Simulation summary

With HSE06 ΔSCF on r2SCAN+rVV10 geometries, we obtain for an F atom (in F6Mo; bonded to Mo; one of 3 alike) of reacted MoF6 (turned into F6MoO (with O from the slab, on Zn)) on hydroxylated wurtzite ZnO(10-10) with 3.0 terminal OH, 3.0 bridging OH and 3.0 H2O per nm² (coverage = 0.75/nm2) (remark: not checked against measurements; other products may be lower) an E_B(F 1s) − E_B(F 1s, F bonded to Mo in MoF6 gas) of -3.93 eV.
With r2SCAN+rVV10 on rev-vdW-DF2 geometries, we obtain for an ordered monolayer of the carboxylic acid C13H26O2 (R-COOH → RCOO* + ½ H2, R = dodecyl) on clean ZrN(100) surface (remark: this kind of calculation missed its lab check) a most favourable monolayer density in terms of energy per molecule (of 3.18, 3.82 and 4.77) of 3.82 molecules/nm².
Calculations on the aqueous equilibrium [Sn(C2H3N3)(H2O)3]²⁺ + C2H3N3 ⇌ [Sn(C2H3N3)2(H2O)3]²⁺ (ligand, in any protonation state: 1,2,4-triazole) with PBE0-D3(BJ)/SMD//B3LYP-D4 with no outer waters (remark: the same calculation in ωB97M-V/SMD missed its lab check; the method's mean absolute error on like measurements is 10.0 log units) yield a lg K for complex formation at 25 °C of -0.2.
With r2SCAN+rVV10, we obtain for the ligand transfer O* + BF3 → O-BF2* + F*, which hands F to a top Hf atom (originally bonded to 5 O) on uncovered amorphous HfO2 surface (surface area of 1.19 nm² per cell) (remark: one patch of a glass that a learned potential made) a ΔZPE of reaction (separated reactants → product) of 0.03 eV.
With PBEsol on HSE06 geometries, we obtain for an Y(Hf)-H(i) pair in hafnon (HfSiO4) (charge +1, spin 1/2, about C1 symmetry, nucleus: Si with 4 O at 1.60 to 1.68 Å, 1.68 Å from the atom with the most spin) (remark: the isotropic part lacks core polarization) a Si-29 contact hyperfine constant of 14.2 MHz and a ²⁹Si dipolar hyperfine coupling T (A∥ = a_iso + 2T) of -0.42 MHz.
Calculations on the reaction Pt(MeCp)Me3 → Pt(MeCp)Me2* + Me* (dissociative adsorption) on adsorbate-free Cu(111) (A = 0.88 nm² per surface cell) with RPBE//r2SCAN+rVV10 (remark: r2SCAN+rVV10 missed its lab check on barriers; a higher saddle may lie on the way; crowded by its periodic images; other bonds change too) yield a reverse barrier of 1.21 eV.
Calculations on Na impurity in AlOs (Pm-3m, #221) (Δμ_i ≤ 0 and vacancy E_f ≥ 0 as the only bounds on the rich limits, no limits from other compounds) with r2SCAN (remark: this method missed its lab check; this route is in doubt) yield an Os-rich equilibrium activation enthalpy of diffusion via V_Os, with its most stable site as the zero of energy of 4.02 eV, an equilibrium activation energy Q for diffusion via Al vacancies in the Os-rich limit, measured from its lowest-energy site of 6.91 eV, an equilibrium activation energy Q for diffusion via Os vacancies in the Al-rich limit, measured from its lowest-energy site of 3.13 eV and an Al-rich equilibrium activation enthalpy of diffusion via V_Al, with its most stable site as the zero of energy of 9.56 eV.
With r2SCAN+rVV10, we obtain for the band of the rock of CH2 bonded to C and S (mixed with the rock of CH3 bonded to C; one mode per cell) at the reacting site after the step EtSH → SEt* + H* (EtSH dissociates at a bond to H) on bare Co(0001) (0.8 nm² cell) (remark: not checked against measurements; the product may have lower forms) an integrated IR absorption intensity per cell, polarised along the surface normal of 0.1 km/mol.
Calculations on a V(O)-V(Y) pair in cubic Y2O3 (charge -2, spin 1/2, on the Y site with 6 O at a mean 2.28 Å, about C1 symmetry, nucleus: O with 4 Y at 2.22 to 2.34 Å, 4.29 Å from the atom with the most spin) with DD-PBE0 on HSE06 geometries (remark: the sign means little, as η is near 1) yield a quadrupolar coupling constant χ of oxygen-17 of 0.76 MHz.
With r2SCAN, we obtain for a B(Ga)-Mn(Ga) pair in wurtzite GaN (charge 0, C1 symmetry, local vibrational mode: the 3rd highest of 9) (remark: may lie within the host's longitudinal optical band) a tilt of the defect B atom's oscillation direction away from the c-axis of 24 deg.
With RPBE//rev-vdW-DF2, we obtain for the elementary reaction TiF4(ads) + SiCl3(ads) → TiF3(ads) + SiCl3F(ads) on the Si/Ti-terminated (131) surface of C54-TiSi2 in the a < b < c setting (remark: further bonds break past the saddle) an energy barrier measured from the isolated adsorbed reactants of 1.40 eV.
Calculations on a Ga atom (bonded to 5 O; 3.39 Å from the defect) at an O vacancy holding one H (charge -1; as H on metal; the missing O was bonded to 2 In and 2 Zn; nearest metals Zn at 1.8 Å, In at 1.9 Å, In at 1.9 Å, Zn at 2.5 Å and Zn at 3.1 Å) in amorphous In-Ga-Zn-O (In:Ga:Zn = 5:1:6) with LAK on r2SCAN geometries (remark: such values missed their lab check; a learned potential made the glass; the structure isn't a minimum in HSE06; metals trap two of the electrons, and in HSE06 such forms are almost never as stable as charge +1) yield a ⁷¹Ga quadrupolar coupling constant C_Q of -26.5 MHz.
With DD-PBE0 on HSE06 geometries, we obtain for the Si(C) defect in zinc-blende SiC (3C polytype, charge +1, spin 1/2, about Cs symmetry, nucleus: Si with 3 C at 1.87 to 1.88 Å and 1 Si at 2.16 Å, 2.16 Å from the atom with the most spin) an atomic spin population (Voronoi partitioning) of 0.008 electrons.
Calculations on a La(Hf)-H(i) pair in ZrHfO4 (Pc, #7) (polar orthorhombic phase, Hf and Zr in alternate (001) planes, charge +1, spin 1/2, about C1 symmetry, nucleus: O with 2 Hf at 2.04 to 2.14 Å and 1 Zr at 2.15 Å, 4.55 Å from the atom with the most spin) with r2SCAN on HSE06 geometries (remark: a lower, rearranged state exists) yield a quadrupolar coupling constant χ of oxygen-17 of 1.27 MHz and an atomic spin population (Voronoi partitioning) of 0.029 electrons.
With HSE06 on r2SCAN+rVV10 geometries, we obtain for a 6-layer stack of MoS2 in AbA BcB CaC AbA CaC AbA stacking (sites lettered from the bottom, anions in capitals) (remark: not checked against measurements) a ⟨φ⟩_2 − ⟨φ⟩_1 (layer averages of the electrostatic potential at the atoms, numbered from the lowest layer) of -43.3 mV, a ⟨φ⟩_3 − ⟨φ⟩_2 (layer averages of the electrostatic potential at the atoms, numbered from the lowest layer) of -51.4 mV, a ⟨φ⟩_4 − ⟨φ⟩_3 (layer averages of the electrostatic potential at the atoms, numbered from the lowest layer) of -50.7 mV, a ⟨φ⟩_5 − ⟨φ⟩_4 (layer averages of the electrostatic potential at the atoms, numbered from the lowest layer) of 49.4 mV and a ⟨φ⟩_6 − ⟨φ⟩_5 (layer averages of the electrostatic potential at the atoms, numbered from the lowest layer) of -55.9 mV.
Calculations on the Pt(Al) defect in w-AlN (charge +1, spin 1, about C3v symmetry, nucleus: Al with 4 N at 1.87 to 1.89 Å, 3.18 Å from the atom with the most spin, mean of 6 alike) with DD-PBE0 on HSE06 geometries yield a ²⁷Al quadrupolar coupling constant of -2.62 MHz and an atomic spin population (Voronoi partitioning) of 0.013 electrons.
Calculations on the etch step (*Si)Ge(OH)3 + H(g) → *Si• + GeH(OH)3(g) (H• breaking the last Ge-Si back bond, from the Ge side) on Si(111), with one H on each top Si atom (1.15 nm² cell) with HSE06-D3(BJ)//r2SCAN+rVV10 (remark: this method missed its lab check on barriers; for an etchant aimed at that atom, though a free one may go elsewhere; no saddle was found; semilocal DFT tends to lower or remove radicals' barriers) yield a max(E_later − E_earlier) over all pairs of states on the reaction pathway, desorption included of 0.40 eV.
With rev-vdW-DF2, we obtain for CH2CHCH2/Si-terminated NiSi2(111) with an Ni precoverage of 15.6 nm⁻² (in-plane cell area 1.15 nm²) (remark: this method missed its lab check on clean surfaces) an E_form using CH4 gas and H2 gas as references of 2.35 eV and a ΔE_ads relative to the clean surface (positive = weaker adsorption) of 0.15 eV.
With optB88-vdW//rev-vdW-DF2, we obtain for the elementary step COH* + * → CO* + H* on Ni2Al3(10-11) with Al termination (remark: not checked against measurements) an energy change of the surface reaction, each species adsorbed on its own of -0.71 eV.
Calculations on the reaction of NH2OH with GeH2(SiH3)2 in water to give GeH(ONH2)(SiH3)2 and H2 (1 molar in pure water, molecules treated as undissociated, explicit solvent omitted) with DLPNO-CCSD(T)/CBS//B3LYP-D4 plus ωB97M-V/SMD solvation (remark: checked against only a few measurements) yield a ΔG of reaction (25 °C) of 17.7 kJ mol⁻¹.
With HSE06, we obtain for C on O's site next to a vacancy of O in beta-Ga2O3 (C2/m) (on the O site with 4 Ga neighbours at a mean 2.01 Å and the O site with 3 Ga neighbours at a mean 1.87 Å, net spin 1 μB at charge +3 and 0 μB at charge +2) (remark: one charge is never the lowest (negative U); the pair isn't bound at some charges) a (2+/3+) CTL above the VBM of 1.16 eV and a (2+/3+) CTL below the CBM of 3.05 eV.
Calculations on Mn on In's site at the P core of the perfect 60° dislocation in InP (F-43m) (Burgers vector 1/2⟨110⟩, line along ⟨110⟩, glide plane (111), core structure: glide set, with a 5/7 ring and a single period, one defect per 16.7 Å of line) with r2SCAN (remark: not checked against measurements) yield a charge transition level ε(0/-1) in the bulk, relative to the VBM of 0.17 eV.
Calculations on HF2⁻ attack on a Sn(OH)3-OSn(OH)3 cluster representing SnO2 with Sn–O bond rupture in aqueous medium (explicit solvation by 6 extra H2O, etchant conc. 1 M, alternate mechanism to the lowest found, via initial addition of the new ligand to the metal) with LC-ωPBE-D3(BJ)/SMD//B3LYP-D4 (remark: this method missed its lab check; the metal has fewer neighbors than in many solids, so may react far more easily than its film; the metal may hold too few waters; ωB97M-V's barriers on metals are below measured ones; forms with a further bridge, which can be much lower, were left out) yield a Gibbs free energy of activation ΔG‡ at 25 °C for the greatest climb from the reactants or any previously reached minimum of 64.4 kJ mol⁻¹.
Calculations on Cl diffusing interstitially in zinc-blende GaAs (path: the lowest for long-range travel, charge -1) with r2SCAN (remark: this method missed its lab check) yield a migration volume ΔV_m = ∂E_m/∂P of 3.0 Å3, a dE_m/dε for in-plane biaxial strain, (001) plane (ε > 0 in tension, min. over orientations) of -20 meV/%, a biaxial strain sensitivity of the activation energy for migration, (001) plane, tension positive, signed maximum over orientations of -5 meV/%, a min. dE_m/dε over orientations (uniaxial stress ∥ [110], tensile ε > 0) of -63 meV/% and a highest change in migration barrier per unit tensile strain over all orientations, uniaxial stress along [110] of 43 meV/%.